Computed values

the gas-phase dissociation Ir(CO)(PMe3)⁺ → Ir(PMe3)⁺ + CO by ωB97M-V//ωB97X-D3(BJ) (remark: not checked against measurements; includes a large, rough spin-orbit shift) -> dissociation energy at 0 K 1.97 eV
oxygen vacancy (V_O) close to the interface between amorphous ZrO2 and amorphous Al2O3, 1.1 Å from interface 2 in a-Al2O3, coordinated by 2 Al and 1 Zr, E_F at the a-ZrO2 VBM, chemical potential referenced to O2 molecules by HSE06 (remark: one site in one model; a lower structure may be missing; not checked against measurements) -> formation energy (charge +2) -1.86 eV
gas-phase dissociative electron attachment e⁻ + GaMe2F → GaMe2 + F⁻ by PBE0-D3(BJ)//ωB97X-D3(BJ) (remark: not checked against measurements) -> thermochemical threshold energy at 0 K 2.44 eV
Al/Co-terminated CoAl(110) with adsorbed NH2 by RPBE//rev-vdW-DF2 (remark: the same calculation in rev-vdW-DF2 missed its lab check) -> formation energy (against NH3(g) and H2(g)) -0.11 eV